{"formula": "aluminum(III) oxide", "case": "lattice Al atom given an initial recoil energy, corundum structure, bonded to 6 O, 190-atom cell at 0 K, kicked about 3° off [000-1], 61° from pointing at a bonded neighbour, on a line that passes 0.2 Å from the Al atom 3.8 Å ahead, one trajectory after a recoil of 15.7 eV", "xc": "r2SCAN molecular dynamics", "potential energy relative to the perfect crystal at 3.19 fs [eV]": 0.91, "potential energy relative to the perfect crystal at 5.31 fs [eV]": 1.99, "potential energy relative to the perfect crystal at 7.48 fs [eV]": 2.92, "potential energy relative to the perfect crystal at 10.9 fs [eV]": 3.56, "potential energy relative to the perfect crystal at 15.78 fs [eV]": 3.82, "potential energy relative to the perfect crystal at 23.73 fs [eV]": 7.34}
{"formula": "disilicon dinitride oxide", "case": "lattice Si atom given an initial recoil energy, sinoite structure, axes c < b < a, bonded to 3 N and 1 O, 200-atom cell at 0 K, kicked along [-0.25 0.69 1], 46° from pointing at a bonded neighbour, on a line that passes 0.5 Å from the O atom 3.3 Å ahead, one trajectory after a recoil of 46.9 eV", "xc": "DFT-r2SCAN", "remark": "not checked against measurements", "max. PE over trajectory frames (perfect lattice taken as zero) [eV]": 35.39}
{"formula": "aluminium trifluoride", "case": "lattice F atom given an initial recoil energy, α-AlF3 structure, bonded to 2 Al, 176-atom cell at 0 K, kicked about 3° off [0001], 54° from pointing at a bonded neighbour, on a line that passes 0.8 Å from the F atom 4.1 Å ahead, one trajectory after a recoil of 15.7 eV", "xc": "r2SCAN molecular dynamics", "potential energy relative to the perfect crystal at 31.26 fs [eV]": 8.53, "potential energy relative to the perfect crystal at 46.49 fs [eV]": 11.74, "potential energy relative to the perfect crystal at 69.68 fs [eV]": 10.47, "potential energy relative to the perfect crystal at 103.62 fs [eV]": 10.13, "potential energy relative to the perfect crystal at 152.16 fs [eV]": 9.42}
{"formula": "aluminium arsenide", "sg": "F-43m", "case": "lattice As atom given an initial recoil energy, bonded to 4 Al, 144-atom cell at 0 K, kicked about 3° off [111], 68° from pointing at a bonded neighbour, on a line that passes 2.1 Å from the Al atom 4.2 Å ahead, one trajectory after a recoil of 14.3 eV", "xc": "HSE06 on r2SCAN geometries", "remark": "not checked against measurements", "max. PE over trajectory frames (perfect lattice taken as zero) [eV]": 11.96}
{"formula": "tungsten(IV) selenide", "case": "lattice Se atom given an initial recoil energy, 2H polytype, bonded to 3 W, 150-atom cell at 0 K, at r2SCAN+rVV10's lattice, kicked about 3° off the line of one of its bonds, towards that neighbour, 3° from pointing at a bonded neighbour, 46° from the c axis, on a line that passes 0.1 Å from the W atom 2.5 Å ahead, one trajectory after a recoil of 35.7 eV", "xc": "PBEsol on r2SCAN geometries", "remark": "not checked against measurements", "max. PE over trajectory frames (perfect lattice taken as zero) [eV]": 25.16}
{"formula": "Sb2Te3", "case": "recoiling Te atom, tetradymite structure, bonded to 3 Sb, 140-atom cell at 0 K, at r2SCAN+rVV10's lattice, kicked along [0.09 0.91 -1 0.08], 16° from pointing at a bonded neighbour, on a line that passes 0.8 Å from the Sb atom 2.9 Å ahead, one trajectory after a recoil of 17.2 eV", "xc": "r2SCAN molecular dynamics", "potential energy relative to the perfect crystal at 7.4 fs [eV]": 0.40, "potential energy relative to the perfect crystal at 11.89 fs [eV]": 1.31, "potential energy relative to the perfect crystal at 16.55 fs [eV]": 3.17, "potential energy relative to the perfect crystal at 24.46 fs [eV]": 7.60, "potential energy relative to the perfect crystal at 35.33 fs [eV]": 6.35, "potential energy relative to the perfect crystal at 53.07 fs [eV]": 5.97}
{"formula": "boron nitride", "sg": "F-43m", "case": "lattice N atom given an initial recoil energy, bonded to 4 B, 184-atom cell at 0 K, kicked along [1 0.08 0.09], 55° from pointing at a bonded neighbour, on a line that passes 0.5 Å from the N atom 3.6 Å ahead, one trajectory after a recoil of 29.7 eV", "xc": "RPBE on r2SCAN geometries", "remark": "not checked against measurements", "max. PE over trajectory frames (perfect lattice taken as zero) [eV]": 25.24}
{"formula": "gallium(III) antimonide", "sg": "F-43m", "case": "lattice Sb atom given an initial recoil energy, bonded to 4 Ga, 144-atom cell at 0 K, kicked about 3° off [110], 33° from pointing at a bonded neighbour, on a line that passes 0.2 Å from the Sb atom 4.3 Å ahead, one trajectory after a recoil of 15.7 eV", "xc": "r2SCAN molecular dynamics", "potential energy relative to the perfect crystal at 7.47 fs [eV]": 0.68, "potential energy relative to the perfect crystal at 12.12 fs [eV]": 1.80, "potential energy relative to the perfect crystal at 17 fs [eV]": 3.31, "potential energy relative to the perfect crystal at 25.07 fs [eV]": 4.88, "potential energy relative to the perfect crystal at 34.29 fs [eV]": 4.37, "potential energy relative to the perfect crystal at 50.88 fs [eV]": 5.90}